C(CHCH3)CHCHCHCH ring adsorbed on Al/Co-terminated CoAl(110) by rev-vdW-DF2 (remark: this method missed its lab check on binding energies) => free energy of adsorption with harmonic vibrational contributions at 200 °C and 10 Pa -0.99 eV, free energy of adsorption with harmonic vibrational contributions at 300 °C and 10 Pa -0.69 eV, free energy of adsorption with harmonic vibrational contributions at 400 °C and 10 Pa -0.40 eV
the aqueous conversion of [LaF3(OH)(H2O)3]⁻ (distorted capped trigonal prismatic, singlet) to [LaF3(OH)]⁻ (tetrahedral, singlet), balanced by liquid water by LC-ωPBE-D3(BJ)/SMD//B3LYP-D4 with no outer waters (remark: not checked against measurements) => ΔG° at 25 °C -27.9 kJ/mol
gas-phase ion-pair formation e⁻ + InH2Me → InHMe⁺ + H⁻ + e⁻ by r²SCAN-D4//ωB97X-D3(BJ) (remark: not checked against measurements) => 0 K thermochemical threshold energy 8.55 eV
ordered Hf0.5Zr0.5O2 [Cmmm, No. 65], erbium substitutional on zirconium, growth conditions chosen to minimise the dopant's formation energy, chemical potentials of -8.1 eV (Er) and -9.04 eV (Zr) referenced to the elements by r²SCAN with HSE06 band edges (remark: the host itself is unstable; the chemical potentials are unsure; the guest's 4f shell is frozen; not checked against measurements) => formation energy (charge +1, Fermi level at VBM) 2.15 eV, formation energy (charge -1, Fermi level at VBM) 2.53 eV, energy of defect formation with the Fermi level at the gap centre -0.12 eV
amorphous HfO2 with 6.7 OH/nm², HfCl4 adsorbed on a full inhibitor layer of ethanethiol (bound by EtSH + OH* → C2H5S* + H2O; 3.3 per nm²), less one molecule per cell,, simulation cell cross-section 1.19 nm² by transition-state theory on r²SCAN+rVV10 (remark: not checked against measurements; one patch of a glass that a learned potential made; with estimated vibrations) => Arrhenius parameter Ea of molecular desorption at 250 °C 2.06 eV, log10 A (s⁻¹), molecular desorption, 250 °C 18.2, log10(k_des/s⁻¹) for molecular desorption at 150 °C -6.4, log10(k_des/s⁻¹) for molecular desorption at 250 °C -1.7, log10(k_des/s⁻¹) for molecular desorption at 350 °C 1.5
electron-induced dipolar dissociation of gaseous OsO3F into O⁻ and OsO2F⁺ by PBE0-D3(BJ)//ωB97X-D3(BJ) (remark: not checked against measurements) => 0 K thermochemical threshold energy 12.74 eV
amorphous In-Ga-Zn oxide (In:Ga:Zn = 5:1:6), O atom (of a hydroxyl; neighbours Zn at 2.03 Å (which has 4 O), In at 2.25 Å (6 O), In at 2.33 Å (6 O); H at 0.971 Å; 0.97 Å from the defect) at interstitial H (charge +1; as a hydroxyl; nearest metals Zn at 2.4 Å, Zn at 2.6 Å, In at 2.7 Å, In at 2.9 Å and Zn at 3.0 Å) by r²SCAN (remark: such values missed their lab check; a learned potential made the glass) => nuclear quadrupole coupling constant C_Q of ¹⁷O -6.53 MHz, electric-field-gradient (EFG) asymmetry η 0.11
the gas-phase dissociative electron attachment e⁻ + Ge(O)Me2 → GeMe2 + O⁻ by B2GP-PLYP-D3(BJ)//ωB97X-D3(BJ) (remark: not checked against measurements; a structure keeps a stray imaginary mode) => 0 K thermochemical threshold energy 3.46 eV
Zn/Hf co-substituted wurtzite AlN with cation-site fractions of 8.33% Zn and 8.33% Hf, zero external stress, random alloy modelled by one Al40Zn4Hf4N48 SQS by r²SCAN+rVV10 (remark: not checked against measurements) => lattice constant a 3.162 Å, c-axis length 5.007 Å
amorphous multicomponent oxide with In, Ga and Zn cations in a mole ratio of 1:1:2, O atom (bonded to 2 In and 2 Zn; 3.19 Å from the defect) at an O vacancy holding one H (charge -1; as H on metal; the missing O was bonded to 2 In and 2 Zn; nearest metals In at 1.7 Å, Zn at 1.9 Å, Zn at 2.0 Å, Zn at 2.6 Å and Zn at 3.3 Å) by r²SCAN (remark: not checked against measurements; a learned potential made the glass; it may ionize in a larger cell; metals trap two of the electrons, and in HSE06 such forms are almost never as stable as charge +1; includes a lasting rearrangement of the glass; without the cell's charged background, about 0.2 eV higher per unit of positive charge; with the core hole its sign may differ) => initial-state chemical shift of the O 1s binding energy from its mean in the defect-free film -0.15 eV, defect-induced initial-state shift in the O 1s binding energy of the same atom -0.22 eV
SiH2OC(CH3)(CHC(CH3)(O)) adsorbed on Co/Si-terminated CoSi2(110) by r²SCAN+rVV10//rev-vdW-DF2 (remark: the same calculation in rev-vdW-DF2 missed its lab check) => formation energy ΔEf with respect to gaseous CH4, H2O, SiH4 and H2 2.70 eV
exchange reaction MoO2Br2(g) + Zn(C2H5)2(g) → MoO2(C2H5)Br(g) + Zn(C2H5)Br(g) by ωB97M-V//ωB97X-D3(BJ) (remark: not checked against measurements) => molar reaction enthalpy ΔrH at T = 298 K -66.3 kJ/mol, ΔG of reaction at 100 °C and 1 bar -68.5 kJ/mol, ΔG of reaction at 200 °C and 1 bar -69.2 kJ/mol, ΔG of reaction at 300 °C and 1 bar -69.9 kJ/mol, ΔG of reaction at 400 °C and 1 bar -70.7 kJ/mol